Computed values

DD-PBE0 on HSE06 geometries predicts that B on Si's site in 3C-SiC [F-43m] (3C polytype, charge 0, spin 1/2, about C3v symmetry, nucleus: Si with 4 C at 1.89 Å, 4.65 Å from the atom with the most spin, mean of 3 alike) has a Voronoi atomic spin population ρ of 0.005 electrons.
DFT-PBEsol gives polar orthorhombic (Pca21) ZrO2 with Y on 6.25% of the cation sites and compensating vacancies on 1.56% of the O sites ((001) film at +1% biaxial strain, one quasi-random Zr30Y2O63 cell, uniform polarization reversal through the tetragonal structure) (remark: not checked against measurements; the tetragonal structure is no minimum here, so the path may pass by others) an energy barrier for polarization reversal of 34.8 meV per formula unit, an energy difference between the reversed and initial states at fixed dopant positions of 12.3 meV per formula unit and a P$_s$ = ΔP/2 along the c axis of 45.8 μC cm⁻².
LC-ωPBE-D3(BJ)/SMD//B3LYP-D4 predicts that Si–N bond cleavage in the silicon oxynitride cluster model Si(OSiH$_3$)$_2$(NH$_2$)-NHSiH$_3$ by HF in aqueous solution (microsolvated by 3 extra waters, 1 mol/L etchant, associative route, not the most favorable path found) (remark: this method missed its lab check; ωB97M-V's Si-N barriers are far below those from measured etch rates) has a free energy of activation ΔG$_{act}$ (25 °C, max. rise from reactants or any prior minimum) of 64.5 kJ mol⁻¹.
transition-state theory on PBEsol predicts that a single Ru adatom on Ru(0001) with Co in a quarter of its top layer (remark: not checked against measurements; the added element's arrangement is assumed) has a single-path hopping rate in the most favorable direction at 25 °C of 44 s⁻¹, a single-path hopping rate in the most favorable direction at 100 °C of 6900 s⁻¹, a single-path hopping rate in the most favorable direction at 250 °C of 2.2e+06 s⁻¹ and a single-path hopping rate in the most favorable direction at 400 °C of 5.3e+07 s⁻¹.
PW6B95-D3(BJ)//ωB97X-D3(BJ) gives the exchange reaction VOCl$_3$(g) + BH$_3$(g) → VH(O)Cl$_2$(g) + BH$_2$Cl(g) (remark: not checked against measurements) an enthalpy of the singlet transition state for step 2 of 2 relative to the separated reactants at 298 K of -28.9 kJ mol⁻¹.
PBE0-D3(BJ)/SMD//B3LYP-D4 with no outer waters predicts that the aqueous half-reaction [Pd(OH)6]²⁻ + 2 H⁺ + 2 e⁻ ⇌ [Pd(OH)4]²⁻ + 2 H2O (remark: the same calculation in ωB97M-V/SMD missed its lab check; the method's mean absolute error on like measurements is 0.38 V) has a standard reduction potential E° versus the standard hydrogen electrode of 1.30 V.
r2SCAN-D4//ωB97X-D3(BJ) gives the gas-phase dissociative ionization e⁻ + GeMe2Br → GeMeBr + CH3⁺ + 2 e⁻ (remark: not checked against measurements) an E$_{th}$ (thermochemical, 0 K) of 11.86 eV.
HISS predicts that fluorine substituting for oxygen in amorphous indium gallium zinc oxide (In:Ga:Zn = 2:3:1) (O site originally coordinated by Ga (1.87 Å) and two In (2.12, 2.14 Å), E$_F$ at the CBM, referenced to ½F$_2$ and ½O$_2$) (remark: a learned potential made the glass; not checked against measurements; one site in one model) has a formation energy at charge +1 of -0.80 eV.
ωB97X-D3(BJ) predicts that an intermediate of the gas-phase silylation Ir(EtCp)(cod) + SiH4 → Ir(SiH3)(cod) + EtCpH (singlet, whose only reacting bonds are the old Ir-C and the new Ir-Si; EtCpH: 1-ethylcyclopentadiene, cod: 1,5-cyclooctadiene) has an entropy relative to the separated reactants at 298 K and 1 bar of -145.3 J/(mol K), an iridium–hydrogen interatomic distance for the additional bond joining the reactants of 1.59 angstrom, an Ir-H Mayer bond order (extra bond between the reactants) of 0.81 and a Hirshfeld fragment charge (first reactant) of 0.13 e.
DFT-PBEsol predicts that cadmium as a solute on the (111) face of cubic Ni [#225] (Cd substituting for an edge Ni atom of the close-packed B-type step (triangular microfacet) on unreconstructed vicinal (332), terrace width 11.3 Å, one Cd per 7.3 Å of step) has a Cd site moment, m(Cd) of 0.0 μB.
transition-state theory on optB88-vdW//r2SCAN+rVV10 gives bis(tert-butylimido)bis(dimethylamido)molybdenum adsorbed on model SiOCH: methylated a-SiO$_2$, 2.8 Si-CH$_3$ nm⁻², 1.4 OH nm⁻² (1.45 nm² periodic slab, gas held at 10 Pa) (remark: not checked against measurements; one patch of a glass that a learned potential made; the slab may have a lower form) a log10(θ) at adsorption-desorption equilibrium for the intact molecule, 250 °C, reactions ignored of -4.2.
DFT (LDA) gives neodymium-doped ZrO$_2$ in the polar Pca2_1 phase, Nd on 6.25% of cation sites with compensating V_O on 1.56% of O sites (relaxed lattice parameters and positions (zero stress), one Zr$_{30}$Nd$_2$O$_{63}$ SQS, no configurational averaging) (remark: not checked against measurements) a mean high-frequency relative permittivity of 5.43.
HSE06 on r2SCAN geometries gives an O atom (bonded to 2 Ga and 2 Zn at 1.89 to 2.29 Å) in amorphous InGaZnO4 (defect-free, quenched sample 5) (remark: such values missed their lab check; a learned potential made the glass) an electric quadrupole coupling constant C_Q of the O-17 nucleus of -1.69 MHz.
DFT-r2SCAN predicts that the CTB on (111) in cubic BAs [#216] (twinned by rotation, not reflection, both in-plane axes shortened by 2%) has an expansion normal to the fault plane of 0.015 angstrom and a fault-induced potential step ΔV (electron potential energy), crossing towards the cation face of -0.019 eV.
r2SCAN ΔSCF on r2SCAN+rVV10 geometries predicts that a C atom (in C4H10O3P; bonded to 3 H and C) of reacted BuPO3H2 (split into C4H10O3P (on Hf) and H (on O)) on hydroxylated monoclinic HfO$_2$(-111) surface (2.3 terminal OH/nm², 2.3 bridging OH/nm²) (adsorption density 0.76 nm⁻²) (remark: not checked against measurements; other products may be lower) has a core-level C 1s binding-energy shift (relative to C bonded to 3 H and C in gaseous BuPO3H2) of -0.26 eV, an initial-state part of the C 1s shift (relative to C bonded to 3 H and C in gaseous BuPO3H2) of 0.47 eV and a final-state (screening) part of the C 1s shift (relative to C bonded to 3 H and C in gaseous BuPO3H2) of -0.73 eV.
scalar-relativistic PBE0 gives the isolated neutral Br–Zr diatomic system (lowest-lying state found, measured from the free-atom dissociation limit) (remark: not checked against measurements) an E$_{int}$ at R = 0.7 Å of 676.4 eV, an E$_{int}$ at R = 0.8 Å of 420.6 eV, an E$_{int}$ at R = 0.9 Å of 272.8 eV, an E$_{int}$ at R = 1 Å of 180.1 eV, an E$_{int}$ at R = 1.1 Å of 120.2 eV and an E$_{int}$ at R = 1.2 Å of 80.58 eV.
r2SCAN+rVV10 predicts that one Nb atom on substrate-free monolayer 1H-WSe$_2$ with one vacant W site (relaxed adsorption geometry, approach from above) has a Bader charge on the Nb atom of 1.23 e, a site-projected moment of Nb (Hirshfeld scheme) of 1.80 μB, a net spin moment of 1 μB and a minimum Nb–Se distance of 2.40 angstrom.
PBEsol + Boltzmann transport with a constant mean free path predicts that hexagonal Nb$_5$N$_6$ [#193] (at the r2SCAN equilibrium geometry) (remark: the same calculation in r2SCAN missed its lab check; a component's sign depends on the scattering that is assumed) has an ordinary R$_H$ (B ∥ a, B → 0, 295 K) of -6.92 ×10⁻¹⁰ m³/C, a low-field ordinary Hall coeff. (295 K, B ∥ c, n-type negative) of 1.06 ×10⁻¹⁰ m³/C and an orientationally averaged weak-field ordinary Hall coefficient at 295 K of -4.26 ×10⁻¹⁰ m³/C.
PBE0-D3(BJ)//ωB97X-D3(BJ) predicts that gaseous RuCp2 (name: bis(cyclopentadienyl)ruthenium) has a vertical ionisation energy (VIE) of 7.28 eV.
DFT-r2SCAN gives an In atom (bonded to 6 O; 2.74 Å from the defect) at interstitial H (charge +1; as a hydroxyl; nearest metals Zn at 2.3 Å, In at 2.6 Å, In at 2.7 Å, In at 2.8 Å and In at 2.8 Å) in non-crystalline In-Zn oxide of metal composition In:Zn = 2:1 (remark: not checked against measurements; a learned potential made the glass; without the cell's charged background, about 0.2 eV higher per unit of positive charge; with the core hole its sign may differ) an initial-state indium 1s core-electron binding energy minus its mean value in the film without defects of -0.02 eV and an In 1s BE shift (initial state only, same atom, defective minus pristine) of 0.01 eV.
r2SCAN+rVV10 on rev-vdW-DF2 geometries gives an ordered monolayer of the alkyne C12H5F17 (R-C≡CH → RCC* + ½ H2, R = 1H,1H,2H,2H-perfluorodecyl) on bare Cu(111) (2.6 molecules per nm², 1 per cell) (remark: not checked against measurements) a per-molecule reaction energy ΔE$_r$ (from the uncoated surface and gaseous reactant, ΔE$_r$ < 0 favorable) of -1.65 eV and a Φ$_{bare}$ of 4.97 eV.
DFT-r2SCAN predicts that an In atom (bonded to 5 O; 3.70 Å from the defect) at an O vacancy holding one H (charge +1; as H on metal; the missing O was bonded to 1 In, 1 Ga and 2 Zn; nearest metals Zn at 1.9 Å, Zn at 2.0 Å, Ga at 2.9 Å, Ga at 3.0 Å and In at 3.7 Å) in amorphous In-Ga-Zn-O (In:Ga:Zn = 4:2:3) (remark: not checked against measurements; a learned potential made the glass; includes a lasting rearrangement of the glass; without the cell's charged background, about 0.2 eV higher per unit of positive charge; with the core hole its sign may differ) has an initial-state indium 1s core-electron binding energy minus its mean value in the film without defects of 0.20 eV and an In 1s BE shift (initial state only, same atom, defective minus pristine) of 0.03 eV.
HSE06 ΔSCF on r2SCAN+rVV10 geometries gives an O atom (bonded to S, and to Al of the surface) of intact adsorbed MeSO3H on OH-terminated amorphous Al$_2$O$_3$ (7.2 OH nm⁻²) (adsorption density 0.90 nm⁻²) (remark: its lab check passed, but had no case like this; one small patch, and a learned potential made the glass; the surface is metastable, as it has a lower form; at best metastable, as a reacted form is lower) a binding energy E$_b$ of the oxygen 1s level with respect to the vacuum level of the surface without adsorbates (calibrated to one measured line) of 538.16 eV and an O 1s chemical shift referenced to the substrate's own O 1s line of 2.17 eV.
r2SCAN ΔSCF on r2SCAN+rVV10 geometries gives a surface Rh atom (bonded to 9 Rh, and to I of the adsorbate; level with the adsorbate-free surface's top heavy atom; one of 6 alike) beside reacted SiH2I2 (split into SiH (on Rh), H (on Rh) and 2 × I (on Rh)) on bare Rh(111) (coverage 1.01 per nm²) (remark: its lab check passed, but had no case like this; other products may be lower) a Rh 3d5/2 BE (vs. E$_F$, one-point calibration to experiment) of 306.93 eV, a Rh 3d5/2 chemical shift referenced to the substrate's own Rh 3d5/2 line of -0.29 eV, an initial-state contribution to the Rh 3d5/2 core-level shift relative to the substrate peak of -0.39 eV and a final-state term of ΔE$_B$(Rh 3d5/2) relative to the substrate peak of 0.10 eV.